DFT results

Task: estimate the r2SCAN result for a (110)-oriented film of Pd2AuBi (about 9 Å thick, with Pt for the outermost Au) (remark: doubtful).
Answer: DOS within ~0.2 eV of E_F 0.438 states/eV per atom

Q: What does HSE06 give for the (11-20) facet of Sc4Zn3Al (space group R-3m, No. 166) (11.7 Å film)?
A: The calculated bandgap is 0.00 eV.

Task: estimate the PET-OMAD-S (machine-learned potential) result for ZrTiSi (space group P4/nmm, No. 129).
Answer: volume 17.2 Å^3/atom

Task: estimate the r2SCAN+SOC result for TaNb2Si4Ge2 (space group P1).
Answer: volume 15.0 Å^3/atom